First-principles data

1. Mn₃Co₄Pt₃ in P3m1: r2SCAN (remark: doubtful: it includes the strain energy of another functional's geometry) formation energy per atom 0.15 eV/atom
2. Cs₂NaLi₂Br₅ in P-1: LDA (remark: doubtful: it includes the strain energy of another functional's geometry) formation energy per atom -2.09 eV/atom
3. Cd₂Zn₅S₇ in R3m: MS1 (remark: doubtful: it includes the strain energy of another functional's geometry) formation energy per atom -0.72 eV/atom
4. Ga2AlPAs2 in P3m1: r2SCAN+D4 (remark: doubtful: it includes the strain energy of another functional's geometry) formation energy per atom -0.52 eV/atom
5. ordered Ba₀.₇₅Sr₀.₂₅Po in Pm-3m: HSE06 formation energy per atom -1.79 eV/atom
6. Mg₂LiAlTe₄ in I-42m: rSCAN (remark: doubtful: it includes the strain energy of another functional's geometry) formation energy per atom -0.95 eV/atom
7. Mn₄Pd₈MgGaBi₂ in C2/m: r2SCAN formation energy per atom -0.45 eV/atom
8. Ag₃AlS₄ in Pc: PET-OMat-S (machine-learned potential) formation energy per atom -0.31 eV/atom
9. Cu₃AsCl₃ in Pm: PBEsol formation energy per atom -0.34 eV/atom
10. As₂Te₅ in C2/m: HSE06+D3(BJ) (remark: doubtful: it includes the strain energy of another functional's geometry) formation energy per atom 0.09 eV/atom
11. Nb6MoPd in Cmmm: r2SCAN formation energy per atom -0.13 eV/atom
12. Sr₄Ni₃Sb in Pmm2: MACE-MPA-0 (machine-learned potential) formation energy per atom -0.25 eV/atom